Mg7NiO8 in P4/mmm; DFT (PBEsol); net spin moment 0.1 μ_B/atom
MgIr₂Sn₂ in P4/nmm, no. 129; HSE06 hybrid DFT; enthalpy of formation -0.2 eV/atom
AsAt3 in R-3; vdW-DF2; modulus of rigidity (Hill average) 4.95 GPa; Young's modulus E in the Hill approximation 12.35 GPa; elastic modulus C11 18.91 GPa; elastic modulus C12 5.64 GPa; elastic modulus C13 4.29 GPa
In₃Ga₄N₃As₄ in R3m, no. 160; DFT (PBEsol); atomic volume 20 A^3/atom
La₂TaNbO₈ in C2, no. 5, (100)-plane biaxial strain: +1.6%; HSE06 hybrid DFT (remark: doubtful); hole conductivity effective mass (directional harmonic mean) 1.665 m_e
Mo3VO8 in Pmm2; r2SCAN meta-GGA (remark: doubtful); N(E) within ~0.4 eV of E_F 0.432 states/eV per atom; spin polarization near the Fermi level 20.68 %; maximum spin magnetic moment on a single atom 1.505 μ_B
VNbO₄ in Cmm2, no. 35, magnetic moments in a 120° spiral; HSE06 hybrid DFT; net spin moment 0.0 μ_B/atom
WIr₄ in I4/m, no. 87, at the lattice parameters of WAu₄; DFT (PBEsol); N(E) within ~0.2 eV of E_F 1.006 states/eV per atom
Co₃Pd₅ in Pmm2, no. 25; EAM (force field) (remark: without LO-TO splitting); highest Γ-point phonon frequency 259 1/cm
stannite Cu₂CdGeTe₄, +1.5% shear deformation between [110] and [001]; DFT (PBEsol); energy difference ΔE with respect to the unstrained lattice 0.518 meV per atom; τ_shear 0.412 GPa
SrAlGeH in P3m1, no. 156, (10-10)-plane biaxial strain: +1%; r2SCAN meta-GGA; computed E_g^dir 1.505 eV
YCrCo₆ in P4/mmm, no. 123; PET-OMat-S (machine-learned potential); atomic volume 12 A^3/atom
Mo₆Ru₇ in R-3m, no. 166, at the lattice parameters of Mo₆Co₇; r2SCAN meta-GGA; average nearest-neighbour interatomic distance 2.433 Å; average distance from the Ru site to the atoms in its nearest-neighbour shell 2.568 Å
Co4PdPt3 in Cm, +0.75% shear strain between [100] and [010]; SOGGA; N(E) within ~0.2 eV of E_F 0.940 states/eV per atom; spin polarization near the Fermi level -69.70 %; maximum spin magnetic moment on a single atom 1.918 μ_B
CsNbO3 in R3m; MN15; computed band-gap energy 6.4 eV
Ti2MoTe6 in C2/m; SevenNet-0 (machine-learned potential) (remark: doubtful: it includes the strain energy of another functional's geometry); enthalpy of formation -0.6 eV/atom
AuZn5 in F-43m; OFR2; atomic volume 15 A^3/atom
Mg₃PdAu₅Zn₃ in Imm2, no. 44; r2SCAN meta-GGA; cell length a 4.470 Å; unit-cell parameter b 13.41 Å; c-axis length 6.462 Å; ρ 11.66 g/cm^3; average nearest-neighbour interatomic distance 2.724 Å; shortest Pd–neighbor distance in the first coordination shell 2.706 Å
TlScF₆ in R-3, no. 148; HSE06 hybrid DFT; incompressibility 11 GPa
Mn₂NiMoO₆ in R3, no. 146, at 6 GPa; r2SCAN meta-GGA (remark: doubtful); net spin moment 0.8 μ_B/atom
ZrTi₃Co₂Pb₂ in Pm, no. 6; DFT-LDA; N(E) within ~0.2 eV of E_F 0.879 states/eV per atom
Sr₄MgZn₃ in I4/mmm, no. 139; r2SCAN-L (remark: doubtful: it includes the strain energy of another functional's geometry); energy per atom referenced to the P4/mmm atomic arrangement -7.270 meV per atom
NbCo2 in P63/mmc, -3% biaxial strain in the (10-10) plane; DFT (PBEsol); N(E) within ~0.4 eV of E_F 1.389 states/eV per atom; spin polarization near the Fermi level -6.46 %; maximum spin magnetic moment on a single atom 0.646 μ_B; mean in-plane stress (negative in compression) -15.82 GPa
CrTe in I-4m2; HSE06 hybrid DFT (remark: not the ground state); maximum spin magnetic moment on a single atom 3.838 μ_B [experiment: CrTe (NiAs type, P63/mmc): ordered moment 2.45 μB (for Cr)]